First-principles data

DFT-PBE predicts that ZrIr3B2 (P6/mmm) has a volume of 13.1 Å³ per atom.